We ran r2SCAN+D3(BJ)-ATM on the (100) surface of BaSrCdAs2 (Cmc21) (4.5 Å film) and found that its electron affinity (EA) is 1.5 eV. We ran HSE06 on the (10-10) surface of Rh2Pt7 (P-31m) (4.1 Å film) (remark: doubtful: it includes the strain energy of another functional's geometry) and found that its γ_surf is 2.1 J/m^2. When Co7Ta6 μ phase is calculated with HSE06, the theoretical band gap is 0.0 eV. When tetragonal ordered Hf0.75Zr0.25O2 (P-42m, no. 111) is calculated with MACE-MPA-0 (machine-learned potential) (remark: doubtful: this method may have relaxed the cell to another structure than the given one), the atomic volume is 11 Å³ per atom. We ran r2SCAN+rVV10 on a Fe-on-Ni substitution (Fe_Ni) in monoclinic NiHf3Si3 (C2/m, no. 12) (substitution level 1/6) and found that its near-Fermi-level density of states (DOS, window half-width ≈ 0.4 eV) is 0.426 states/eV per atom. When orthorhombic Co4AlNiPt4 (Cmmm, no. 65) is calculated with EAM (force field), the bulk modulus K is 199 GPa. When IrCu7 (Fm-3m) is calculated with HSE12s, the near-Fermi-level density of states (DOS, window half-width ≈ 0.4 eV) is 0.291 states/eV per atom. We ran rVV10 on a neutral S-site vacancy (V_S) (site 4 of 4) in trigonal ZrSSe (P3m1, no. 156) (36-atom host supercell) (remark: doubtful: the moment doesn't fit the electron count, so bands are partly filled on this k-mesh) and found that its total spin moment per cell is 1.744 μB and its largest atomic spin magnetic moment is 0.287 μB. When Cd6SnO8 (Fm-3m) is calculated with PBEsol, the arithmetic mean of the Voigt and Reuss shear moduli is 46.78 GPa, the Hill Young's modulus EH is 125.0 GPa, the elastic stiffness coefficient c11 is 187.4 GPa, the elastic stiffness coefficient c12 is 97.42 GPa, the elastic stiffness coefficient c44 is 48.01 GPa and the νH is 0.336. We ran r2SCAN+D3(BJ) on monoclinic ordered Zr0.25Ti0.75Se2 (P2/m, no. 10) and found that its atomic volume is 23 Å³ per atom. When monoclinic ordered Sr0.5Ca0.5Mg2O3 (C2, no. 5) is calculated with r2SCAN, the E_f is -2.9 eV per atom. When a Cd-on-Cu substitution (Cd_Cu) in cubic copper(III) fluoride (CuF3) (Im-3, no. 204) (substitution level 1/8) is calculated with r2SCAN, the near-Fermi-level density of states (DOS, window half-width ≈ 0.4 eV) is 0.320 states/eV per atom. We ran r2SCAN on a neutral Ca self-interstitial (Ca_i) in hexagonal PdCaO3 (P6_322, no. 182) (30-atom supercell, referenced to the pure elements) and found that its formation enthalpy is -3.5 eV. We ran HSE06 on orthorhombic Ag2RaSiSe4 (I222, no. 23) and found that its atomic volume is 28 Å³ per atom. When Sn substituting for Ge in CoNi3GeSi3 (R3) (1 in 4) is calculated with PBEsol, the near-Fermi-level density of states (DOS, window half-width ≈ 0.4 eV) is 0.374 states/eV per atom. We ran HSE06 on a Ge-on-In substitution (Ge_In) in trigonal Al4GaInP6 (P3m1, no. 156) (substitution level 1/4) and found that its theoretical largest energy gap near the Fermi level is 1.828 eV and its theoretical HOMO-LUMO gap is 0.000 eV.